Calculated properties

Crystal	Space group	System	Method	Remark	Electronic density of states near the Fermi level (within about 0.2 eV) [states/eV per atom]
SnBi	-	(100) film, about 9 Å thick, with Pb for the outermost Sn	PBE	doubtful	0.474
ZrTiN2	Pmmn	-	RPBE	-	0.380